{"compound": "ZnTe", "space_group": "F-43m, No. 216", "system": "manganese replacing zinc at the intrinsic stacking fault on the (111) plane, charge state 0", "method": "DFT (r2SCAN)", "remark": "not checked against measurements", "segregation energy at the site closest to the fault plane (negative = bound) [eV]": -0.019, "change in fault energy per 1% of sites, estimated for a dilute random solid solution [mJ/m²]": -0.2}
{"compound": "amorphous 4:1:1 indium-gallium-zinc oxide", "system": "Ga atom (bonded to 4 O at 1.79 to 1.87 Å), quenched sample no. 1, free of defects", "method": "r²SCAN with semicore states", "remark": "such values missed their lab check; a learned potential made the glass", "⁷¹Ga C_Q [MHz]": 13.7}
{"compound": "arsenic dangling bond (backed by two gallium atoms and one indium atom) with added fluorine near the interface of In0.5Ga0.5As(110) with Al2O3", "system": "In0.5Ga0.5As side, 0.6 Å from interface 1, i.e. the upper (110) face of In0.5Ga0.5As meeting Al2O3", "method": "HISS", "remark": "one site in one model; a lower structure may be missing; the passivant doesn't stay bonded at the defect; the defect moves or rebonds away from this site; the same calculation in HSE06 missed its lab check", "thermodynamic charge transition level ε(0/-2) referenced to the In0.5Ga0.5As valence band maximum [eV]": 0.10}
{"compound": "bare RuAl(110) surface", "system": "surface Al atom (bonded to 6 Ru and 3 Al, and to Ti of the adsorbate; 0.1 Å below the adsorbate-free surface's top heavy atom; one of 2 alike) beside reacted TiCl4 (split into Cl3Ti (on Al and Ru) and Cl (on Al and Ru)), adsorbed at an areal density of 1.00/nm²", "method": "PBEsol ΔSCF on r²SCAN+rVV10 geometries", "remark": "its lab check passed, but had no case like this; its calibration, in a metal, may not carry over; other products may be lower", "binding energy of the Al 2p3/2 photoemission line (zero at the Fermi level, calibrated using one measured line) [eV]": 71.95}
{"compound": "SnCl2(OAc) + Cl⁺ + 2e⁻ channel in the electron ionization of gas-phase SnCl3(OAc)", "method": "ωB97M-V//ωB97X-D3(BJ)", "remark": "not checked against measurements", "thermochemical onset at 0 K [eV]": 16.52}
{"compound": "SiMe3(OH) adsorbed on bare cubic TaN(100), distorted", "system": "molecularly adsorbed at 0.65 per nm²", "method": "rev-vdW-DF2", "remark": "the thin slab distorts; the surface is metastable, as it has a lower form; at best metastable, as a reacted form is lower in r2SCAN+rVV10", "shortest O(adsorbate)-Ta(surface) bond length [angstrom]": 2.23}
{"compound": "the aqueous cleavage of the Si-N bond of SiF3-NH2 (a cluster model of silicon nitride) by H3PO4", "system": "3 further explicit waters, etchant at 1 mol/L, associative path", "method": "PBE0-D3(BJ)/SMD//B3LYP-D4", "remark": "this method missed its lab check", "Gibbs free energy change from the separated reactants to the product complex at 25 °C [kJ mol⁻¹]": -73.4}
{"compound": "hydrogen interstitial defect in amorphous In-Ga-Zn oxide of metal composition In:Ga:Zn = 1:1:2", "system": "averaged over 6 sites with the hydroxyl O coordinated by 2 In and 1 Zn", "method": "hybrid DFT (HSE06)", "remark": "a learned potential made the glass; not checked against measurements", "Em,min for one proton hop to another O, q = +1 [eV]": 0.66}
{"compound": "amorphous In-Ga-Zn oxide (In:Ga:Zn = 5:1:6)", "system": "O atom (bonded to 1 In, 1 Ga and 1 Zn; 2.95 Å from the defect) at an O vacancy (charge +2; the missing O was bonded to 2 In and 2 Zn; nearest metals In at 2.5 Å, Zn at 2.6 Å, Zn at 2.6 Å, Zn at 2.6 Å and In at 2.7 Å)", "method": "LAK on r²SCAN geometries", "remark": "such values missed their lab check; a learned potential made the glass", "C_Q (e²qQ/h) of ¹⁷O [MHz]": 4.77}
{"compound": "SiF4* on the Si-terminated hexagonal MoSi2(10-11) surface", "method": "detailed balance with unit sticking on rev-vdW-DF2", "remark": "this method missed its lab check on binding energies", "log10 of the rate constant for desorption in s⁻¹ at 200 °C": 13.0, "log10 of the rate constant for desorption in s⁻¹ at 300 °C": 13.2, "log10 of the rate constant for desorption in s⁻¹ at 400 °C": 13.3}
{"compound": "CrB-type HfNi", "system": "r²SCAN meta-GGA geometry, axes labelled b, c, a from longest to shortest", "method": "r²SCAN + Boltzmann transport with a constant mean free path", "remark": "this method missed its lab check; the bands' parts of the mean Hall coefficient nearly cancel, so unequal scattering could change even its sign", "1/(e·abs(mean RH)) at 295 K [×10²² cm⁻³]": 18.7, "Hall mobility per nanometre of carrier mean free path (T = 295 K) [cm2/V·s]": 0.234}
{"compound": "densified form of amorphous SiO2", "system": "one H2O molecule", "method": "r²SCAN+rVV10", "remark": "not checked against measurements; the glass is a bond-switching model; in some cells a lower path may be missing", "permeation energy barrier ΔE_perm (top of the easiest pathway through the glass, with the free gas as zero), median value for 5 cells [eV]": 0.66, "ZPE-corrected Ea for permeation (energy maximum on the lowest-barrier route through the amorphous solid, relative to the free gaseous permeant, median of 5 cells) [eV]": 0.76, "activation energy for diffusion, from the most stable site to the top of the easiest path through the glass (median of 5 cells) [eV]": 1.15, "ZPE-corrected diffusion barrier (highest point on the lowest-barrier path through the glass, relative to the most stable site, median of 5 cells) [eV]": 1.18}
{"compound": "gas-phase reaction Al(N(CH3)2)Br2 → Al(CH3NCH2)Br2 + H", "method": "r²SCAN+rVV10//PBE0-D3(BJ)", "remark": "not checked against measurements", "molar enthalpy of reaction at 298 K [kJ mol⁻¹]": 363.9}
{"compound": "the gas-phase ion-pair formation e⁻ + VO(OH) → V(OH)⁺ + O⁻ + e⁻", "method": "PBE0-D3(BJ)//ωB97X-D3(BJ)", "remark": "not checked against measurements", "thermochemical onset at 0 K [eV]": 11.65}
{"compound": "amorphous 1:2:1 indium-gallium-zinc oxide", "system": "O atom (bonded to 1 In and 2 Ga; 2.79 Å from the defect) at an O vacancy holding one H (charge +1; as H on metal; the missing O was bonded to 3 In and 1 Ga; nearest metals In at 1.9 Å, In at 2.5 Å, In at 2.6 Å, Ga at 2.7 Å and Zn at 3.0 Å)", "method": "DFT (r2SCAN)", "remark": "not checked against measurements; a learned potential made the glass; includes a lasting rearrangement of the glass; without the cell's charged background, about 0.2 eV higher per unit of positive charge; with the core hole its sign may differ", "initial-state O 1s core-level binding energy shift relative to the O average in the defect-free film [eV]": 0.07, "O 1s binding energy shift without final-state effects, relative to the same atom in the absence of the defect [eV]": -0.17}
{"compound": "amorphous InGaZnO4 (cooled at 3 K/ps)", "system": "In atom (with a share of the trapped electrons; neighbours O at 2.16, 2.30, 2.33 and 2.42 Å; nearest metal Zn at 2.66 Å; 3.46 Å from the defect) at interstitial H (charge -1; as a hydroxyl; nearest metals Zn at 2.3 Å, Zn at 2.6 Å, Zn at 2.6 Å, In at 2.7 Å and Zn at 2.9 Å)", "method": "r²SCAN ΔSCF", "remark": "not checked against measurements; a learned potential made the glass; metals trap two of the electrons, and in HSE06 such forms are almost never as stable as charge +1; includes a lasting rearrangement of the glass; without the cell's charged background, about 0.2 eV higher per unit of positive charge", "In 3d core-level binding energy shift relative to the In average in the defect-free film [eV]": -0.08}
{"compound": "ζ-Nb2O5", "system": "P_Nb defect, optimal growth conditions for doping, P at -1 eV and Nb at -2.13 eV on a chemical-potential scale where the pure elements are 0", "method": "r²SCAN with HSE06 band edges", "remark": "not checked against measurements", "defect formation energy E^f for a mid-gap Fermi level [eV]": 2.97}
{"compound": "CH3 adsorbed on bare NiAl(110)", "system": "coverage 1.08 per nm², intact", "method": "RPBE", "remark": "the same calculation in r2SCAN+rVV10 missed its lab check", "Ead (negative values indicate attraction to the surface) [eV]": -1.18}
{"compound": "HCl* dissociation to Cl* and H* on the Si-terminated Mo5Si3(110) surface", "method": "optB88-vdW//rev-vdW-DF2", "remark": "not checked against measurements", "ΔEr (each adsorbed species calculated separately) [eV]": -1.91}
{"compound": "antipolar orthorhombic (Pbca) Hf0.5Zr0.5O2 with Mg on 6.25% of the cation sites and compensating vacancies on 3.12% of the O sites", "system": "stress-free, one quasi-random Hf15Zr15Mg2O62 cell", "method": "DFT (PBEsol)", "remark": "not checked against measurements", "shortest pseudocubic lattice parameter [angstrom]": 5.011, "intermediate pseudo-cubic cell parameter [angstrom]": 5.084, "longest pseudocubic axis [angstrom]": 5.193}
{"compound": "a-GaZnO (Ga:Zn = 2:1)", "system": "O atom (neighbours Ga at 1.83 Å (which has 5 O), Ga at 1.83 Å (3 O), Zn at 1.97 Å (3 O); 2.46 Å from the defect) at an O vacancy holding two H (charge +1; as two H on metals; the missing O was bonded to 2 Ga and 1 Zn; nearest metals Zn at 1.8 Å, Ga at 1.9 Å, Ga at 2.2 Å, Ga at 3.0 Å and Ga at 3.3 Å)", "method": "DFT (r2SCAN)", "remark": "a learned potential made the glass; the structure isn't a minimum in HSE06; this form is never the stable one in HSE06", "l = 0 component of the spin population in the atom's PAW augmentation sphere [electrons]": 0.003, "p spin population ρp inside the atom's PAW sphere [electrons]": 0.043}
{"compound": "glassy ZrO2", "system": "one He atom, energetically preferred site in one glass model, centered 2.43 Å from the nearest atom of the unperturbed network, closest approach He–Zr at 2.48 Å", "method": "r²SCAN on r²SCAN+rVV10 geometries", "remark": "not checked against measurements; a learned potential made the glass", "energy of solution from the gas phase (negative if energetically favourable) [eV]": 0.24}
{"compound": "α-Al2O3", "system": "Ta_Al defect, charge +2, atom: O with 3 Al at 1.89 to 2.08 Å and 1 Ta at 1.91 Å, 1.9 Å from the defect", "method": "r²SCAN ΔSCF", "remark": "such values missed their lab check", "change in oxygen 1s binding energy from its perfect-crystal value [eV]": 1.54, "initial-state O 1s binding-energy shift with respect to the pristine crystal [eV]": 2.06, "final-state relaxation contribution to the O 1s BE shift from the perfect-lattice value [eV]": -0.52}
{"compound": "aqueous V-O scission with HCl as the etching species (VO(OH)2-OVO(OH)2 cluster for V2O5)", "system": "3 more waters included explicitly, 1 mol dm⁻³ etchant with its components already associated, metal first takes up the new ligand", "method": "ωB97M-V/SMD//B3LYP-D4", "remark": "this method missed its lab check; includes the metal's uptake of water; the metal may hold too few waters; forms with a further bridge, which can be much lower, were left out", "Gibbs free energy of the reactant complex relative to the separated reactants at 25 °C [kJ mol⁻¹]": 20.5, "Gibbs free energy of the first transition state (V-Cl bond formation and H transfer) relative to the separated reactants at 25 °C [kJ mol⁻¹]": 54.6, "G(intermediate) − G(separated reactants) at 25 °C (bond intact, new non-aqua ligand on the metal) [kJ mol⁻¹]": 32.4, "Gibbs energy at 25 °C of the second transition state, where the vanadium–oxygen bond breaks, referenced to infinitely separated reactants [kJ mol⁻¹]": 44.3, "Gibbs free energy change from the separated reactants to the product complex at 25 °C [kJ mol⁻¹]": 23.2}